Calculated properties

La3Rh2In3 (space group C2/m)
functional: DFT-r2SCAN
electron occupation of the 5d subshell per lanthanum atom: 2.1
occupied La 5d band center relative to the Fermi level: -2.26 eV
electron occupation of the 4f subshell per lanthanum atom: 0.2
occupied La 4f band center relative to the Fermi level: -1.80 eV
electron occupation of the 4d subshell per rhodium atom: 8.3
occupied Rh 4d band center relative to the Fermi level: -2.68 eV